| Crystal | Space group | Theory | Hole self-trapping energy [eV] | Depth of the self-trapped hole's level [eV] |
|---|---|---|---|---|
| Ga₁₈Mg₁₁S₃₆ | P1, no. 1 | r2SCAN meta-GGA | 1.03 | 2.09 |